orthorhombic Ti₃O₄ (space group Pmmm, #47); r2SCAN+U; ρ: 4.57 g/cm³; formation energy ΔEcp relative to the most competing phases: 71 meV atom⁻¹
tetragonal Sr₂HfZn (space group P4/mmm, #123); r2SCAN; ρ: 4.82 g/cm³; formation energy ΔEcp relative to the most competing phases: 18 meV atom⁻¹; cohesion energy: 2.97 eV per atom; D(EF): 0.55 per eV per atom